DFT results

Q: What does SevenNet-l3i5+D3(BJ) (machine-learned potential) give for GaTaO4 (C2/m)?
A: The formation energy is -2.45 eV atom⁻¹.

Task: estimate the r²SCAN+D3(BJ) result for PdNb2S4Se2 (C2/m) (-1% uniaxial strain along [010]).
Answer: DOS near E_F (about ±0.2 eV) 0.155 states/eV per atom, strain energy E_s 0.972 meV per atom and uniaxial stress (tension positive) -1.642 GPa

Task: estimate the PET-OMAD-S (machine-learned potential) result for AgInTe2 (P-4m2).
Answer: Hill-averaged shear modulus G_H 14.72 GPa, E_Hill 39.35 GPa, elastic modulus C11 64.61 GPa, elastic modulus C12 21.72 GPa, elastic modulus C13 34.01 GPa and elastic modulus C33 52.98 GPa

Task: estimate the BLYP result for MgMoIr2 (P4/mmm).
Answer: formation energy -0.44 eV atom⁻¹

Task: estimate the PBEsol result for YPdSi2 (R-3m).
Answer: elastic modulus C13 71.44 GPa, elastic modulus C33 152.0 GPa, elastic modulus C44 63.78 GPa, free-carrier plasma energy averaged over all directions 4.833 eV, Drude ħω_p (ab-plane component) 4.941 eV and Drude plasma frequency for light polarized along c 4.611 eV

Q: What does HISS+SOC give for Sr2CuInO3Te (P4/nmm)?
A: The calculated energy gap is 1.37 eV.

Q: What does OFR2 give for WIrCu (P4/nmm)?
A: The DOS near E_F (about ±0.2 eV) is 0.681 states/eV per atom.

Q: What does r2SCAN give for Ge3Si11 (R3m)?
A: The formation energy is 0.01 eV atom⁻¹.

Q: What does r²SCANh+SOC give for Cs2TiBr5I (I4mm) (+0.5% biaxial strain in the (110) plane)?
A: The atomic volume is 37.0 Å³ per atom.

Q: What does r²SCAN+D3(BJ) give for rhombohedral LaGaO3 (R-3c)?
A: The lowest Γ-point phonon frequency excluding acoustic modes (imaginary reported as negative) is 37.48 1/cm, the mean high-frequency relative permittivity is 4.641, the static refractive index n(0) averaged over directions is 2.154 and the n_e − n_o is -0.051.

Q: What does optB86b-vdW give for NiSe (R-3m)?
A: The DOS near E_F (about ±0.2 eV) is 0.776 states/eV per atom and the ⟨v_F⟩ is 4.036 10⁵ m/s.

Q: What does PBEsol+DMFT give for Rh2InSn (P4/mmm)?
A: The largest long-lived d-shell local moment in the paramagnetic state is 0.064 Bohr magnetons, the maximum short-time (τ = 0) d-shell moment is 1.138 Bohr magnetons and the m*/m_band is 1.097.

Q: What does PBEsol give for Sn3PbS3Se (Cm)?
A: The Debye temperature (elastic) is 254.7 K.

Task: estimate the MACE-MPA-0 (machine-learned potential) result for Co2Zn2Ge (P-3m1) (-1.6% uniaxial strain along [11-20]).
Answer: atomic volume 13.7 Å³ per atom

Task: estimate the PBEsol result for K2PbHfTe4 (P2/m).
Answer: bulk modulus B_0 29 GPa

Task: estimate the MACE-MPA-0 (machine-learned potential) result for ordered PbS0.2Te0.8 (R3m) (remark: doubtful: it relaxed to a cell whose proportions differ from the given one's by over 8%).
Answer: atomic volume 44.2 Å³ per atom